Pd6MgIn (space group Cmmm) / HSE06 (remark: doubtful: it includes the strain energy of another functional's geometry) / energy of mixing from Pd3In and Pd3Mg in the I4/mmm structure 3.625 meV/atom
NiAs-type aluminum monophosphide, Ni atom occupying an Al lattice site, 1 of 18 replaced / PET-OMat-S (machine-learned potential) / substitution energy 0.73 eV
ScAuAg (space group P4/mmm), (110) surface, 7.4 Å film / r2SCAN / surface energy 1.19 J/m²
CsRb3Ni2Bi4 (space group Amm2) / PET-OMat-S+D3(BJ) (machine-learned potential) / volume 34.7 Å³ per atom
MoTa2Ge2Si4 (space group C2), (001) surface plane, 13.2 Å thick film / r2SCAN / surface energy 2.00 J/m²
TlRbS5 (space group Cm), Te atom occupying a S lattice site (site 3 of 3), 1 of 20 replaced / LAK (remark: doubtful: it includes the strain energy of another functional's geometry) / substitution energy 0.25 eV
Ga3Co4Mn (space group R-3m) / r2SCAN / largest spin moment on one atom 3.366 μB
EuRbS2 (space group R-3m), (11-20) surface plane, 8.3 Å thick film / PBEsol (remark: doubtful: the gap is so narrow that the bands may be crossed or inverted) / calculated band gap 0.02 eV
NaNiO6I (space group P312), neutral Ni interstitial, 27-atom cell, from the pure elements / PBEsol / formation energy -0.30 eV
TaSc2MgN4 (space group P2/m) / vdW-DF2 / density of states within about 0.4 eV of the Fermi level 0.174 states/eV per atom
CuAg3Hf2P4 (space group Cm) / r2SCAN / formation energy -0.51 eV per atom
RuZnSn4 (space group I4/mcm), Mn substituting for Ru, 1 in 4 / BEEF-vdW (remark: doubtful: the k-mesh, or the interpolation on it, may be too coarse) / density of states within about 0.4 eV of the Fermi level 0.231 states/eV per atom